Computed values

crystal	space group	system	functional	remark	result
amorphous In-Zn oxide (In:Zn = 1:2)	-	Zn atom (bonded to 4 O; 2.37 Å from the defect) at interstitial H (charge -1; as a hydroxyl; nearest metals Zn at 2.4 Å, Zn at 2.4 Å, In at 2.6 Å, In at 2.7 Å and Zn at 2.7 Å)	r²SCAN	such values missed their lab check; a learned potential made the glass; it may ionize in a larger cell; metals trap two of the electrons, and in HSE06 such forms are almost never as stable as charge +1; includes a lasting rearrangement of the glass	⁶⁷Zn C_Q 19.9 MHz; asymmetry η_Q of the quadrupole coupling tensor 0.28
molybdenum (Mo)	Im-3m	free-standing (111) slab, 1.18 nm thick,, 13 atomic layers thick, top surface covered by an ordered nitrogen overlayer at 5.8 atoms nm⁻²	PBEsol on rescaled r²SCAN geometries	this method missed its lab check on elements' work functions	work function Φ averaged over both faces 4.09 eV